DFT results

crystal & symmetry & case & functional & density of states within about 0.4 eV of the Fermi level [states/eV per atom] \\
\hline
Hf5Pt3 & P63/mcm & neutral Hf-on-Pt antisite, 32-atom cell & r²SCAN+rVV10 & 0.781 \\